First-principles data

With binary-encounter-Bethe (BEB) theory on Hartree-Fock orbitals with an ωB97M-V threshold, we obtain for gaseous ZrCl3(OAc) (name: (acetato)trichlorozirconium) (remark: not checked against measurements; Hartree-Fock's electronic state may differ from DFT's) a peak value of the total electron ionisation cross-section Q_ion of 18.5 Å² and an incident electron energy at maximum ionization cross section of 80 eV.

With RPBE, we obtain for a Mo vacancy in pentamolybdenum trisilicide in No. 140 (remark: the same calculation in r2SCAN missed its lab check on diffusion in compounds; a lower path may exist) a migration barrier perpendicular to the c axis of 4.28 eV and an activation enthalpy of diffusion perpendicular to c, ΔH_f + ΔH_m, at stoichiometry and 300 °C of 5.28 eV.

With r2SCAN+rVV10, we obtain for SiF4 adsorbed on a free monolayer of MoS2 (coverage 0.72 per nm², intact) (remark: not checked against measurements) a binding energy to the surface (negative if bound) of -0.25 eV.

Calculations on initially bare Si0.5Ge0.5(100), with buckled dimers (p(2×2)), after adsorbing 3.3 HCl per nm² (1.23 nm² supercell) with r2SCAN+rVV10 (remark: one random arrangement of the alloy) yield an initial mean Bader charge of surface Si later bonded to 1 added Cl of 0.03 e, a mean QTAIM (Bader) atomic charge of surface Si in the modified surface, 1 added Cl attached of 0.85 e, a bond distance before modification, averaged over the intact back bonds to the Ge and Si neighbors of surface Si that goes on to bind 1 added Cl of 2.382 Å and an average length of intact back bonds to Ge and Si after modification, for surface Si bonded to 1 added Cl of 2.400 Å.

With B2GP-PLYP-D3(BJ)//ωB97X-D3(BJ), we obtain for the gas-phase dissociative ionization e⁻ + Ru(allyl)I(CO) → Ru(allyl)I⁺ + CO + 2 e⁻ (remark: not checked against measurements; a ground state's spin is unsure) a thermodynamic energy threshold E_thr at 0 K of 10.07 eV.

Calculations on the gas-phase reaction ZnMe(NHiPr) → ZnMe + NHiPr with a collision-limit estimate on ωB97M-V//PBE0-D3(BJ) (remark: not checked against measurements) yield a log10 of the upper limit to the high-pressure-limit rate constant (s⁻¹) at 200 °C of -17.9, a log10 of the upper limit to the high-pressure-limit rate constant (s⁻¹) at 300 °C of -11.6 and a log10 of the upper limit to the high-pressure-limit rate constant (s⁻¹) at 400 °C of -7.1.

Calculations on the tetragonal (P42/nmc) phase of Hf0.5Zr0.5O2 doped with Ga on 6.25% of cation sites, with 1.56% of the O sites vacant for charge compensation (+1% biaxial strain relative to the polar phase's (001) plane, lowest-energy orientation for this phase, one Hf15Zr15Ga2O63 SQS cell) with r2SCAN+rVV10 (remark: not checked against measurements; the tetragonal cell is distorted, and is tetragonal only on average; the atoms moved further after the cell was relaxed, which leaves some stress) yield a tr(ε_∞)/3 of 4.77.

Calculations on ZrAl3-type InPd3 in No. 139 (cell and coordinates from the r²SCAN meta-GGA) with PBEsol + Boltzmann transport with a constant mean free path (remark: the same calculation in r2SCAN missed its lab check) yield a n_H(295 K) from the magnitude of the mean Hall coefficient of 0.657 ×10²² cm⁻³ and a 295 K Hall mobility per nm of MFP of 2.85 cm²/(V s).